AlZn$_3$Ag$_6$ [P2$_1$/m, monoclinic] was studied in r2SCAN meta-GGA, where its electric field gradient V$_{zz}$ at Al equals -0.31 ×10²¹ V/m², its Al-site field-gradient asymmetry parameter equals 0.15, its magnitude of e²qQ/h at the Al site equals 1.08 MHz and its highest Al NQR frequency equals 0.323 MHz. Ba6Au2Ga [Fmmm] was studied in r²SCAN+rVV10, where its D$_{calc}$ equals 5.72 g/cm³. Ni$_3$Sc$_4$C$_5$ [C2/m, monoclinic] was studied in r2SCAN meta-GGA, where its reflectance at a wavelength of 450 nm equals 39 %, its reflectance at a wavelength of 550 nm equals 42 %, its reflectance at a wavelength of 633 nm equals 47 % and its reflectance at a wavelength of 650 nm equals 47 %. Within r2SCAN meta-GGA, SrGeSeO$_6$ [P312, trigonal] is found to have a Pugh ratio (K/G) of 1.95, a longitudinal sound velocity of 6.44 km/s, a transverse speed of sound of 3.55 km/s, a mean acoustic wave velocity of 3.96 km/s, a Θ$_D$ of 507 K and a minimum lattice thermal conductivity κ$_{min}$ of 1.4 W/m·K. AlAg$_2$Zr$_2$ [Cmmm, orthorhombic] was studied in r2SCAN meta-GGA, where its formation energy per atom equals -0.2 eV per atom. Mn3Ir [P4/mmm] was studied in r2SCAN meta-GGA, where its DOS at the Fermi level (SOC included) equals 0.38 per eV per atom and its cohesion energy calculated with SO coupling equals 4.38 eV per atom. C$_{13}$H$_{17}$Cl$_2$NO [P2$_1$, monoclinic] was studied in r²SCAN+rVV10, where its magnitude of e²qQ/h at the N site equals 1.33 MHz and its highest N NQR frequency equals 1.29 MHz. Rh$_4$Ni$_5$V$_4$ [I4/m, tetragonal] was studied in r2SCAN meta-GGA, where its absorption cross section per particle volume (C$_{abs}$/V) for a small sphere immersed in water, 400 to 700 nm equals 7.2 μm²/μm³ and its absorption cross section per particle volume (C$_{abs}$/V) for a small sphere immersed in water, 700 to 1350 nm equals 2.6 μm²/μm³.